{"compound": "Al8N5P3", "space_group": "P3m1", "system": "Pb substituting for Al (site 5 of 8), 4.17% Pb", "method": "LDA", "mean density of states in a window of roughly ±0.4 eV centred on EF [states/eV per atom]": 0.055}
{"compound": "Nb5CN4", "space_group": "I4/m, tetragonal", "system": "point defect V_Nb^0 (next to 1 C and 5 N), cell size N_atoms = 30", "method": "r2SCAN", "mean density of states in a window of roughly ±0.4 eV centred on EF [states/eV per atom]": 0.323}
{"compound": "ordered Hf0.5Zr0.5N", "space_group": "P-6m2, hexagonal", "method": "LDA", "mean density of states in a window of roughly ±0.4 eV centred on EF [states/eV per atom]": 0.245}
{"compound": "intermetallic PtAg3", "space_group": "Pm-3m, cubic", "system": "point defect Pt_Ag^0, cell size N_atoms = 32", "method": "PBEsol", "mean density of states in a window of roughly ±0.4 eV centred on EF [states/eV per atom]": 0.372}
{"compound": "Ti8Al4CN3", "space_group": "P-3m1, trigonal", "system": "point defect Ga_Al (site 1 of 2), doped with 25% gallium", "method": "r2SCAN", "mean density of states in a window of roughly ±0.4 eV centred on EF [states/eV per atom]": 0.415}
{"compound": "layered LiTiO2", "space_group": "R-3m", "method": "AM05", "mean density of states in a window of roughly ±0.4 eV centred on EF [states/eV per atom]": 0.402}
{"compound": "lanthanum titanium silicide LaTi3Si4", "space_group": "Pm, monoclinic", "method": "r2SCAN", "mean density of states in a window of roughly ±0.4 eV centred on EF [states/eV per atom]": 0.543}
{"compound": "strontium silver antimonide SrAg4Sb2", "space_group": "R-3m, rhombohedral", "system": "point defect Cd_Ag (14-fold site), doped with 6.25% cadmium", "method": "r2SCAN+D3(BJ)", "mean density of states in a window of roughly ±0.4 eV centred on EF [states/eV per atom]": 0.158}
{"compound": "GaAlNAs", "space_group": "P3m1, trigonal", "system": "point defect Ga_Al^0 (4-fold site), cell size N_atoms = 32", "method": "PBE", "mean density of states in a window of roughly ±0.4 eV centred on EF [states/eV per atom]": 0.087}
{"compound": "niobium oxide NbO", "space_group": "Pm-3m, cubic", "system": "point defect V_Nb^0, cell size N_atoms = 24", "method": "PBEsol", "mean density of states in a window of roughly ±0.4 eV centred on EF [states/eV per atom]": 0.376}
{"compound": "Li2MgBi", "space_group": "P4/mmm", "method": "RPBE", "mean density of states in a window of roughly ±0.4 eV centred on EF [states/eV per atom]": 0.253}
{"compound": "ordered Sn0.25Si0.75", "space_group": "C2/m, monoclinic", "system": "point defect As_Sn, 1 of 8 replaced", "method": "r2SCAN", "mean density of states in a window of roughly ±0.4 eV centred on EF [states/eV per atom]": 0.179}
{"compound": "TaSi4C5", "space_group": "P3m1, trigonal", "system": "point defect Ga_Si (site 4 of 4), 1 of 28 replaced", "method": "rev-vdW-DF2", "mean density of states in a window of roughly ±0.4 eV centred on EF [states/eV per atom]": 0.198}
{"compound": "niobium sulfide NbS2", "system": "point defect S_Nb^0 in a sheet, cell size N_atoms = 36", "method": "GFN1-xTB (tight binding)", "mean density of states in a window of roughly ±0.4 eV centred on EF [states/eV per atom]": 0.757}
{"compound": "intermetallic FeCo2PtNi4", "space_group": "P-4m2, tetragonal", "system": "point defect V_Pt^0, cell size N_atoms = 32", "method": "PBEsol", "mean density of states in a window of roughly ±0.4 eV centred on EF [states/eV per atom]": 1.147, "spin polarisation of the electronic states near the Fermi level [%]": -56.96, "net μ_spin per cell [Bohr magnetons]": 35.41, "highest spin moment of any atom [Bohr magnetons]": 2.744}
{"compound": "tetragonal MoO2", "system": "point defect V_Mo^0, cell size N_atoms = 24", "method": "PBE", "remark": "doubtful", "mean density of states in a window of roughly ±0.4 eV centred on EF [states/eV per atom]": 0.491, "spin polarisation of the electronic states near the Fermi level [%]": 24.36, "net μ_spin per cell [Bohr magnetons]": 7.731, "highest spin moment of any atom [Bohr magnetons]": 1.618}
{"compound": "intermetallic Ni4AgCuSn2", "space_group": "R-3m, rhombohedral", "system": "+1.6% biaxial epitaxial strain on (0001), i.e. {111} referred to the cubic parent cell", "method": "PW91", "mean density of states in a window of roughly ±0.4 eV centred on EF [states/eV per atom]": 0.610}
{"compound": "Ti2C", "space_group": "Fd-3m", "system": "neutral C vacancy, 24-atom cell", "method": "vdW-DF-C09", "mean density of states in a window of roughly ±0.4 eV centred on EF [states/eV per atom]": 0.721}
{"compound": "Si2CGe", "space_group": "P-4m2", "system": "neutral Si-on-Ge antisite, under -1% of biaxial strain in the (001) plane (on the ordered crystal's own axes), 32-atom cell", "method": "r2SCAN+rVV10", "mean density of states in a window of roughly ±0.4 eV centred on EF [states/eV per atom]": 0.153}
{"compound": "Na2Al2SiGe", "space_group": "P4mm, tetragonal", "system": "point defect V_Al^0, cell size N_atoms = 24", "method": "LDA", "mean density of states in a window of roughly ±0.4 eV centred on EF [states/eV per atom]": 0.247}
{"compound": "FeAl2O4", "space_group": "I41/amd", "method": "PBEsol", "remark": "doubtful", "mean density of states in a window of roughly ±0.4 eV centred on EF [states/eV per atom]": 0.395}
{"compound": "rutile VO2", "space_group": "P4_2/mnm, tetragonal", "method": "PW91", "mean density of states in a window of roughly ±0.4 eV centred on EF [states/eV per atom]": 0.543, "spin polarisation of the electronic states near the Fermi level [%]": 86.13, "highest spin moment of any atom [Bohr magnetons]": 1.025}
{"compound": "ordered ZrSi0.5Ge0.5", "space_group": "Pmn2_1, orthorhombic", "method": "AM05", "mean density of states in a window of roughly ±0.4 eV centred on EF [states/eV per atom]": 0.302}
{"compound": "intermetallic MgRuSn4", "space_group": "I4/mcm, tetragonal", "system": "point defect Zn_Mg, 1 of 4 replaced", "method": "r2SCAN", "remark": "doubtful", "mean density of states in a window of roughly ±0.4 eV centred on EF [states/eV per atom]": 0.200}
{"compound": "RhPtPb4", "space_group": "I422", "method": "r2SCAN", "mean density of states in a window of roughly ±0.4 eV centred on EF [states/eV per atom]": 0.530}
{"compound": "NiMoP2", "space_group": "P63/mmc", "method": "PBEsol", "mean density of states in a window of roughly ±0.4 eV centred on EF [states/eV per atom]": 0.324}
{"compound": "polydymite (Ni3S4)", "system": "point defect V_S^0, cell size N_atoms = 28", "method": "LDA", "mean density of states in a window of roughly ±0.4 eV centred on EF [states/eV per atom]": 0.589}
{"compound": "intermetallic RuIr6", "space_group": "C2/m, monoclinic", "system": "point defect V_Ir^0 (next to 10 Ir and 2 Ru), cell size N_atoms = 28", "method": "PW91", "mean density of states in a window of roughly ±0.4 eV centred on EF [states/eV per atom]": 0.958}
{"compound": "intermetallic LiZn3", "space_group": "P6_3/mmc, hexagonal", "system": "point defect Zn_Li^0, cell size N_atoms = 24", "method": "r2SCAN", "remark": "doubtful", "mean density of states in a window of roughly ±0.4 eV centred on EF [states/eV per atom]": 0.197}
{"compound": "iron nickel germanide FeNi2Ge", "space_group": "P4/mmm, tetragonal", "system": "point defect Bi_Ge, doped with 12.5% bismuth", "method": "r2SCAN+rVV10", "remark": "not the ground state", "mean density of states in a window of roughly ±0.4 eV centred on EF [states/eV per atom]": 0.625, "spin polarisation of the electronic states near the Fermi level [%]": -24.41, "net μ_spin per cell [Bohr magnetons]": 26.06, "highest spin moment of any atom [Bohr magnetons]": 2.746}
{"compound": "HfSnZrTiS8", "space_group": "P2/m, monoclinic", "method": "PBE+D3(BJ)", "mean density of states in a window of roughly ±0.4 eV centred on EF [states/eV per atom]": 0.120, "enthalpy of mixing ΔH_mix from the P2/m end members Hf2ZrTiS8 and Sn2ZrTiS8 [meV per atom]": -5.566}
{"compound": "In2Te2S", "space_group": "Cm", "method": "PBEsol+D3", "mean density of states in a window of roughly ±0.4 eV centred on EF [states/eV per atom]": 0.147}